compound	symmetry	case	method	result
Cs3CdGaS4 (cesium cadmium gallium sulfide)	P212121, No. 19	-	hybrid DFT (HSE06)	volume 35 Å³/atom
ZnGa2GeP4	I-42m, No. 121	temperature: 300	Boltzmann equation in PET-MAD, on a structure that the potential relaxed and DFT didn't	mean lattice thermal conductivity at 300 K by the Boltzmann equation in a learned potential 49.10 W/(m K); lattice thermal conductivity in its best direction at 300 K by the Boltzmann equation in a learned potential 49.71 W/(m K); lattice thermal conductivity in its worst direction at 300 K by the Boltzmann equation in a learned potential 47.89 W/(m K); ratio of the best direction's lattice thermal conductivity to the worst's at 300 K by the Boltzmann equation in a learned potential 1.04; mean lattice thermal conductivity with one isotope of each element at 300 K by the Boltzmann equation in a learned potential 53.21 W/(m K); mean width of the phonons, as a share of their frequency, at 300 K by the Boltzmann equation in a learned potential 0.70 %
TlPbIn6O12 (thallium lead indium oxide)	R-3, No. 148	-	DFT (r2SCAN)	shear modulus 51 GPa; Young's modulus 138 GPa
AgZnAuSiTe4	I-4, No. 82	temperature: 600, bands: hse06, carriers: holes, doping: 19	strained cells' levels (r2SCAN, without spin-orbit coupling)	holes' deformation potential 2.6 eV
HoCoSi (holmium cobalt silicide)	Pnma, No. 62	(201) slab	DFT (r2SCAN)	work function 3.7 eV
Mg2TiON2	P-3m1, No. 164	-	hybrid DFT (HSE06)	calculated least direct gap 2.72 eV
Li4AsSe4I	I-4, No. 82	ISPIN = 1	DFT (r2SCAN)	formation energy -0.9 eV/atom
AlGe2As	Pmm2, No. 25	-	DFT (r2SCAN)	density 4.47 g/cm³; energy above competing phases 32 meV/atom; cohesive energy 3.84 eV/atom